Simulation summary

With r2SCAN, we obtain for a Ga atom (bonded to 6 O; 3.82 Å from the defect) at an O vacancy holding one H (charge +1; as H on metal; the missing O was bonded to 3 Ga; nearest metals Ga at 1.7 Å, Ga at 1.9 Å, Ga at 2.8 Å, Ga at 2.9 Å and Ga at 3.2 Å) in amorphous Ga2O3 (remark: not checked against measurements; a learned potential made the glass; without the cell's charged background, about 0.2 eV higher per unit of positive charge; with the core hole its sign may differ) an initial-state Ga 1s binding-energy shift (relative to its element's mean in the defect-free film) of -0.62 eV and an initial-state Ga 1s binding-energy shift (relative to the same atom without the defect) of -0.01 eV.
With r2SCAN, we obtain for a Ga atom (bonded to 4 O; 3.29 Å from the defect) at an O vacancy (charge 0; the missing O was bonded to 2 Ga and 1 Zn; nearest metals Ga at 1.5 Å, Ga at 1.5 Å, Zn at 2.3 Å, Ga at 2.9 Å and Ga at 3.3 Å) in a-Ga-Zn-O (cation ratio Ga:Zn = 2:1) (remark: not checked against measurements; a learned potential made the glass; with the core hole its sign may differ) an initial-state Ga 1s binding-energy shift (relative to its element's mean in the defect-free film) of -0.09 eV and an initial-state Ga 1s binding-energy shift (relative to the same atom without the defect) of 0.08 eV.